Q: What does r2SCAN+U+rVV10 give for Br6CuKRh (C2)?
A: The volume is 29.4 Å³ per atom.

Q: What does r2SCAN give for Si (silicon) (P222_1)?
A: The hole mass (along a) is 0.41 m_e, the hole mass (along b) is 0.48 m_e and the hole mass (along c) is 1.1 m_e.
Experiment gives Si (Fd-3m) a hole mass of 0.56 m_e (averaged mass). Experiment gives Si (phase not stated) a hole mass of 0.16 m_e (lowest hole mass).